According to r2SCAN meta-GGA, Hf on the Sc site (site 2 of 2) in Y2Sc4InN7 (R-3m, #166) (site fraction 1/12) has a computed largest energy gap near the Fermi level of 0.674 eV and a computed HOMO-LUMO gap of 0.000 eV. According to DD-r²SCANH, HfV2O7 (Pa-3) has a computed largest energy gap near the Fermi level of 5.434 eV and a computed HOMO-LUMO gap of 5.434 eV.